crystal; space group; system; functional; remark; result
EtOH adsorbed on chlorinated rutile TiO2(110), with 2.6 terminal Cl and 2.6 bridging Cl per nm²; -; coverage 0.87 per nm², intact; r²SCAN+rVV10; -; "net Bader charge on the adsorbate 0.08 e; vacuum level shift on adsorption -0.58 eV"
first transition state in the aqueous cleavage of the Si-N bond of SiF-NH at a corner of the cage Si4(NH)6, whose other corners bear H (a cluster model of silicon nitride) by OH⁻; -; "3 further explicit waters, etchant at 1 mol/L, associative path; at this point: Si-O forms"; B3LYP-D4/C-PCM; -; "Si-N distance (bond to the leaving group) 1.747 Å; magnitude of the imaginary frequency 149 cm-1; Si-O distance (forming bond) 2.537 Å; angle between the forming bond and the bond to the leaving group 77 degrees"
HfCl4 adsorbed on Cu(100), with half a layer of Cl in fourfold hollows (c(2×2)); -; coverage 0.99 per nm², intact; r²SCAN+rVV10; -; "net Bader charge on the adsorbate 0.00 e; work function change on adsorption 0.17 eV"
rhombohedral bismuth telluride; R-3m; chlorine replacing tellurium (Cl_Te), site 3a, first shell 6 × Bi at 3.27 Å on average, μi = μi(elemental); DFT-HSE06; not checked against measurements; "formation energy with Fermi level in mid gap -0.88 eV; most stable charge with Fermi level in mid gap 1 e; formation energy with Fermi level at valence band top (charge +1) -1.30 eV"
H2O adsorbed on the Si-terminated Mo3Si(110) surface; -; -; detailed balance with unit sticking on optB88-vdW//rev-vdW-DF2; the same calculation in rev-vdW-DF2 missed its lab check on binding energies; "log10 of the desorption rate constant in s⁻¹ (200 °C) 9.8; log10 of the desorption rate constant in s⁻¹ (300 °C) 10.8; log10 of the desorption rate constant in s⁻¹ (400 °C) 11.4"
gas-phase electron-impact dissociative ionization RuCl3(OH) + e⁻ → OH⁺ + RuCl3 + 2e⁻; -; -; ωB97M-V//ωB97X-D3(BJ); not checked against measurements; thermochemical threshold energy at 0 K 15.56 eV
(0001)-oriented α-Al2O3 with its surface hydroxylated to 15.3 bridging OH per nm²; -; "surface O atom (bonded to 2 H and 2 Al; donating an H bond to Cl, donating 2 H bonds to O; level with the adsorbate-free surface's top heavy atom) beside reacted HCl (split into Cl (with no bond to the surface) and H (on O)), surface coverage 0.73 nm⁻²"; r²SCAN+rVV10; other products may be lower; "shortest bond length O-H 0.99 Å; longest bond length O-H 1.06 Å; shortest bond length O-Al 1.89 Å; longest bond length O-Al 2.10 Å; shortest hydrogen-bond length from H to its acceptor (donated to O) 1.99 Å; hydrogen-bond length from H to its acceptor (donated to Cl) 1.75 Å"
single Hf_Si defect 4.1 Å beneath the Si-terminated NbSi2(10-12) surface; -; -; BEEF-vdW on rescaled rev-vdW-DF2 geometries; the same calculation in rev-vdW-DF2 missed its lab check on pure metals; substitution energy (Hf taken from solid Hf, Si returned to solid Si) 1.51 eV
near-interface N dangling-bond defect (N bonded to two Si) with additional H in Si3N4/Si(001); -; 0.4 Å into the a-Si3N4 from interface 1; HISS; "one site in one model; shallow levels aren't counted; a lower structure may be missing"; stable charge across the gap of Si 0.00 e
hydroxylated (-111) facet of monoclinic ZrO2 holding 2.3 H2O molecules per nm² alongside 2.3 terminal and 2.3 bridging OH groups per nm²; -; band of the O-H stretch of hydrogen-bonded OH2 bonded to Zr (3 modes per cell), cell area 1.3 nm²; rev-vdW-DF2; not checked against measurements; infrared intensity (per cell, field normal to the surface) 18 km/mol
polar orthorhombic (Pca21) ZrO2 with Y on 6.25% of the cation sites, Ge on 3.12% of the cation sites and compensating vacancies on 1.56% of the O sites; -; stress-free, one quasi-random Zr29Y2GeO63 cell, uniform polarization reversal with oxygen crossing the cation planes, through Pbcm; HSE06 on r²SCAN+rVV10 geometries; -; calculated band gap (at the transition state) 5.00 eV
Mo(110), with half a layer of O in threefold hollows (2×1); -; "Si atom (in C6H15O3Si; bonded to 3 O, and to O of the surface) of reacted Si(OEt)4 (split into C6H15O3Si (on Mo and O) and C2H5O (on Mo)), coverage 0.89 per nm²"; r²SCAN on r²SCAN+rVV10 geometries; other products may be lower; "Bader charge of Si (ground state) 3.19 e; Bader charge of Si (with the core hole, counting its charge) 3.39 e; adsorbate's gain of Bader electrons with the core hole (which overstates the charge transfer) 0.47"
Si2N2O; Cmc21; Ni on Si's site, in its lowest form at each charge; DFT-HSE06; "the supercell may bias an open shell's anisotropy; not checked against measurements"; "slope of the formation energy with tensile biaxial strain in the (001) plane (charge -2, Fermi level at the valence band top) -229 meV/%; slope of the formation energy with tensile strain under uniaxial stress along [100] (charge -2, Fermi level at the valence band top) -131 meV/%"
gas-phase dissociative ionization e⁻ + SnCl(NMe2) → Sn(NMe2) + Cl⁺ + 2 e⁻; -; -; r²SCAN-D4//ωB97X-D3(BJ); not checked against measurements; thermochemical threshold energy at 0 K 17.18 eV
tungsten mononitride (WN); Pm-3m; diffusion of interstitial fluorine, in its equilibrium configuration F kicks out a host N atom and occupies its site; PBEsol + harmonic transition-state theory on rescaled r²SCAN geometries and vibrations; "not checked against measurements; the lowest interstitial has a host atom off its site, which may take a high barrier to reach; in the undisturbed crystal it would dissolve less, bind to vacancies much more strongly and perhaps move faster; a lower path may have been missed; most of the impurity would be trapped at vacancies, so a measured diffusivity would be lower; reaching this path from the most stable site may cost more"; "log10 of the diffusivity in m²/s (100 °C) -66.7; log10 of the diffusivity in m²/s (400 °C) -40.1; log10 of the diffusivity in m²/s (800 °C) -27.9; activation energy of diffusion (Arrhenius slope at 400 °C) 4.40 eV; log10 of the diffusion prefactor D0 in m²/s (400 °C) -7.2"
gaseous Ir(NH3)⁻; -; in loosely held pieces, anion of: ammineiridium; ωB97M-V//ωB97X-D3(BJ); -; ground-state spin multiplicity 3
gaseous Ir(acac)2; -; name: bis(acetylacetonato)iridium; ωB97X-D3(BJ); -; "Ir-O distance (center to ligand) 1.984 Å; smallest O-Ir-O angle 87 degrees; largest O-Ir-O angle 180 degrees"
bare W(110); -; "MoO2Cl2 adsorbed on a full inhibitor layer of butanal (bound by butanal → C4H7O* + ½ H2; 4.0 per nm²), 1.48 nm² cell"; optB88-vdW//r²SCAN+rVV10; not checked against measurements; molecular adsorption energy (negative if bound) -1.35 eV
O vacancy near the interface of SiO2 on Si0.75Ge0.25(001) at the in-plane lattice constant of Si; -; 0.9 Å into the Si0.75Ge0.25 from interface 1, total charge 0, reaction: Si-Si + H2 → Si-H + H-Si; DFT-HSE06; "one path at one site in one model; not checked against measurements"; reverse barrier 2.07 eV
CHNH_ads → HCN_ads + H_ads on silicon-terminated CoSi2(111); -; -; RPBE//rev-vdW-DF2; -; activation barrier from the adsorbed reactant 1.45 eV
bare Pt(111); -; "reaction Ru(tmm)(CO)3 → C7H5O3Ru* + H* (by C-H scission; Ru(tmm)(CO)3 = tricarbonyl(trimethylenemethane)ruthenium) at a full inhibitor layer of (dimethylamino)trimethylsilane (bound by SiMe3(NMe2) → SiC5H14N* + ½ H2; 1.8 per nm²), 1.67 nm² cell"; r²SCAN+rVV10; "not checked against measurements; other bonds change too; the inhibitors move aside, over an unknown barrier"; reaction energy (from the separated reactants to the adsorbed products) -1.13 eV
amorphous phase of In-Ga-Zn-O with 10:1:1 cation stoichiometry; -; "O atom (bonded to 4 In; 3.44 Å from the defect) at interstitial H (charge +1; as a hydroxyl; nearest metals In at 2.6 Å, In at 2.6 Å, Ga at 2.7 Å, In at 3.1 Å and Zn at 3.2 Å)"; DFT-r2SCAN; "such values missed their lab check; a learned potential made the glass"; "quadrupole coupling C_Q of ¹⁷O 1.59 MHz; field-gradient asymmetry η 0.74"
product complex of the gas-phase reaction RuCp2 + SiH(NH2)3 → RuHCp + Si(NH2)3(cyclo[CHCHCHCHCH]); -; "singlet; second reactant: a molecular model of a hydride on nitride; surface modeled: silicon nitride"; ωB97X-D3(BJ); -; "Si-C distance (bond that the reaction forms) 1.89 Å; Si-C Mayer bond order (bond that the reaction forms) 0.98"
the reaction Ru(chd)(CO)2* → Ru(chd)(CO)* + CO* on Ru/Si-terminated CsCl-type RuSi(110); -; chd: 1,3-cyclohexadiene; rev-vdW-DF2; -; "Ru-C distance in the transition state (breaking bond) 2.34 Å; magnitude of the transition state's imaginary frequency (rigid slab) 69 cm-1; net Bader charge on the adsorbate in the transition state -0.39 e; zero-point correction to the forward barrier 0.01 eV"